| compound | space group | case | method | calculated electronic band gap [eV] |
|---|---|---|---|---|
| LaAg<sub>4</sub>Al<sub>2</sub> | I4/mmm | in the LaPd<sub>4</sub>Al<sub>2</sub> lattice | BEEF-vdW | 0.00 |